r2SCAN meta-GGA predicts that Sr2Pd12P7 in P-3 has a ⟨V_Bader⟩(Sr) of 16.6 Å^3, a ⟨V_Bader⟩(Pd) of 16.3 Å^3 and a ⟨V_Bader⟩(P) of 15.5 Å^3.
r2SCAN meta-GGA gives Ag5AlF8 in I-4 a ⟨V_Bader⟩(Ag) of 21.1 Å^3, a ⟨V_Bader⟩(Al) of 3.5 Å^3 and a ⟨V_Bader⟩(F) of 13.9 Å^3.
r2SCAN+rVV10 gives InUI6 in C2/m a ⟨V_Bader⟩(In) of 18.9 Å^3, a ⟨V_Bader⟩(U) of 23.3 Å^3 and a ⟨V_Bader⟩(I) of 48.3 Å^3.
r2SCAN+rVV10 gives Fr2Cu2TiTe4 in C222 a ⟨V_Bader⟩(Fr) of 40.8 Å^3, a ⟨V_Bader⟩(Cu) of 16.8 Å^3, a ⟨V_Bader⟩(Ti) of 12.0 Å^3 and a ⟨V_Bader⟩(Te) of 42.0 Å^3.
r2SCAN meta-GGA predicts that U3Ni2P4 in C2/m has a ⟨V_Bader⟩(U) of 19.8 Å^3, a ⟨V_Bader⟩(Ni) of 11.9 Å^3 and a ⟨V_Bader⟩(P) of 19.4 Å^3.
r2SCAN meta-GGA gives FeRhAs in P2_1/m a ⟨V_Bader⟩(Fe) of 10.5 Å^3, a ⟨V_Bader⟩(Rh) of 15.8 Å^3 and a ⟨V_Bader⟩(As) of 15.0 Å^3.
r2SCAN meta-GGA gives SrHg4F10 in I4/m a ⟨V_Bader⟩(Sr) of 15.9 Å^3, a ⟨V_Bader⟩(Hg) of 17.4 Å^3 and a ⟨V_Bader⟩(F) of 13.3 Å^3.
r2SCAN meta-GGA predicts that CuZn2Ga in Cmcm has a ⟨V_Bader⟩(Cu) of 13.7 Å^3, a ⟨V_Bader⟩(Zn) of 14.0 Å^3 and a ⟨V_Bader⟩(Ga) of 16.0 Å^3.
r2SCAN meta-GGA gives WRh5Ir4 in P1 a ⟨V_Bader⟩(W) of 12.4 Å^3, a ⟨V_Bader⟩(Rh) of 13.6 Å^3 and a ⟨V_Bader⟩(Ir) of 15.1 Å^3.
r2SCAN+rVV10 gives divanadium pentoxide (V2O5) in P2_1/c a ⟨V_Bader⟩(V) of 7.7 Å^3 and a ⟨V_Bader⟩(O) of 16.5 Å^3.
r2SCAN meta-GGA predicts that aluminum orthotantalate (AlTaO4) in Cmmm has a ⟨V_Bader⟩(Al) of 3.4 Å^3, a ⟨V_Bader⟩(Ta) of 8.8 Å^3 and a ⟨V_Bader⟩(O) of 12.4 Å^3.
r2SCAN+rVV10 gives W2MoSe4S2 in P3m1 a ⟨V_Bader⟩(W) of 13.6 Å^3, a ⟨V_Bader⟩(Mo) of 13.6 Å^3, a ⟨V_Bader⟩(Se) of 24.1 Å^3 and a ⟨V_Bader⟩(S) of 23.0 Å^3.
r2SCAN+rVV10 predicts that C11H10BrNO2 in P21 has a ⟨V_Bader⟩(C) of 9.1 Å^3, a ⟨V_Bader⟩(H) of 6.2 Å^3, a ⟨V_Bader⟩(O) of 18.4 Å^3, a ⟨V_Bader⟩(N) of 11.1 Å^3 and a ⟨V_Bader⟩(Br) of 35.6 Å^3.
r2SCAN meta-GGA gives SrPbF6 in Fm-3m a ⟨V_Bader⟩(Sr) of 17.8 Å^3, a ⟨V_Bader⟩(Pb) of 12.9 Å^3 and a ⟨V_Bader⟩(F) of 18.1 Å^3.
r2SCAN meta-GGA gives Ba21Si2O5 in Fd-3m a ⟨V_Bader⟩(Ba) of 44.9 Å^3, a ⟨V_Bader⟩(Si) of 53.9 Å^3 and a ⟨V_Bader⟩(O) of 16.4 Å^3.
r2SCAN+U predicts that Li4Cr2Sn3V3O16 in P1 has a ⟨V_Bader⟩(Li) of 3.0 Å^3, a ⟨V_Bader⟩(Cr) of 8.4 Å^3, a ⟨V_Bader⟩(Sn) of 9.8 Å^3, a ⟨V_Bader⟩(V) of 7.7 Å^3 and a ⟨V_Bader⟩(O) of 13.6 Å^3.
r2SCAN meta-GGA gives CaIrPdGe2 in I-4m2 a ⟨V_Bader⟩(Ca) of 13.5 Å^3, a ⟨V_Bader⟩(Ir) of 22.9 Å^3, a ⟨V_Bader⟩(Pd) of 19.0 Å^3 and a ⟨V_Bader⟩(Ge) of 17.9 Å^3.
r2SCAN+U gives Eu2Mo2O7 in R-3m a ⟨V_Bader⟩(Eu) of 15.3 Å^3, a ⟨V_Bader⟩(Mo) of 10.5 Å^3 and a ⟨V_Bader⟩(O) of 12.9 Å^3.
r2SCAN meta-GGA gives Li2AgRuF8 in Cmmm a ⟨V_Bader⟩(Li) of 3.2 Å^3, a ⟨V_Bader⟩(Ag) of 16.2 Å^3, a ⟨V_Bader⟩(Ru) of 10.1 Å^3 and a ⟨V_Bader⟩(F) of 14.1 Å^3.
r2SCAN meta-GGA gives Y2CrC2 in C2/m a ⟨V_Bader⟩(Y) of 15.6 Å^3, a ⟨V_Bader⟩(Cr) of 16.2 Å^3 and a ⟨V_Bader⟩(C) of 17.1 Å^3.
r2SCAN+rVV10 gives La2NiBi in Pnma a ⟨V_Bader⟩(La) of 26.6 Å^3, a ⟨V_Bader⟩(Ni) of 19.1 Å^3 and a ⟨V_Bader⟩(Bi) of 42.5 Å^3.
r2SCAN+U predicts that K2NpSnO6 in Fm-3m has a ⟨V_Bader⟩(K) of 16.8 Å^3, a ⟨V_Bader⟩(Np) of 13.7 Å^3, a ⟨V_Bader⟩(Sn) of 9.9 Å^3 and a ⟨V_Bader⟩(O) of 14.0 Å^3.
r2SCAN meta-GGA gives V2Ni8As in C2/m a ⟨V_Bader⟩(V) of 9.3 Å^3, a ⟨V_Bader⟩(Ni) of 11.2 Å^3 and a ⟨V_Bader⟩(As) of 14.3 Å^3.
r2SCAN meta-GGA predicts that Y2NiAl4Ge2 in I4/mmm has a ⟨V_Bader⟩(Y) of 16.5 Å^3, a ⟨V_Bader⟩(Ni) of 30.6 Å^3, a ⟨V_Bader⟩(Al) of 9.7 Å^3 and a ⟨V_Bader⟩(Ge) of 31.2 Å^3.
r2SCAN meta-GGA gives glaserite-type K3LuV2O8 a ⟨V_Bader⟩(K) of 19.3 Å^3, a ⟨V_Bader⟩(Lu) of 11.8 Å^3, a ⟨V_Bader⟩(V) of 7.5 Å^3 and a ⟨V_Bader⟩(O) of 17.3 Å^3.
r2SCAN meta-GGA gives Y3ScPd2 in Immm a ⟨V_Bader⟩(Y) of 20.1 Å^3, a ⟨V_Bader⟩(Sc) of 15.0 Å^3 and a ⟨V_Bader⟩(Pd) of 36.4 Å^3.
r2SCAN meta-GGA gives Yb3TlN in Pm-3m a ⟨V_Bader⟩(Yb) of 17.2 Å^3, a ⟨V_Bader⟩(Tl) of 43.0 Å^3 and a ⟨V_Bader⟩(N) of 15.6 Å^3.
r2SCAN+rVV10 predicts that potassium vanadium antimonide (KV3Sb5) in P6/mmm has a ⟨V_Bader⟩(K) of 23.5 Å^3, a ⟨V_Bader⟩(V) of 11.7 Å^3 and a ⟨V_Bader⟩(Sb) of 34.7 Å^3.
r2SCAN+rVV10 gives TlZnInI4 in P2_1/m a ⟨V_Bader⟩(Tl) of 32.6 Å^3, a ⟨V_Bader⟩(Zn) of 15.0 Å^3, a ⟨V_Bader⟩(In) of 31.9 Å^3 and a ⟨V_Bader⟩(I) of 47.0 Å^3.
r2SCAN+rVV10 predicts that GaTiSe3 in P2_1/m has a ⟨V_Bader⟩(Ga) of 14.3 Å^3, a ⟨V_Bader⟩(Ti) of 10.6 Å^3 and a ⟨V_Bader⟩(Se) of 30.9 Å^3.
r2SCAN meta-GGA predicts that ZrRh5As in P4/mmm has a ⟨V_Bader⟩(Zr) of 11.8 Å^3, a ⟨V_Bader⟩(Rh) of 16.5 Å^3 and a ⟨V_Bader⟩(As) of 13.3 Å^3.
r2SCAN+rVV10 gives SrHI2 in C2/m a ⟨V_Bader⟩(Sr) of 20.5 Å^3, a ⟨V_Bader⟩(H) of 8.0 Å^3 and a ⟨V_Bader⟩(I) of 55.2 Å^3.